First-principles data

According to HSE, tetragonal platinum thallium arsenide Pt5TlAs (P4/mmm) (r2SCAN-optimized geometry) has a ⟨vF⟩ of 8.87 ×10⁵ m/s. According to RPBE, O impurity at the fcc-Cu Σ13(431)[-111] STGB (area per solute atom of 0.98 nm²) (remark: only its sign in r2SCAN was checked against measurements) has a solute-induced change in the work of separation per solute atom in the Rice-Wang model, solute staying where cleavage leaves it (negative = embrittling) of -0.56 eV.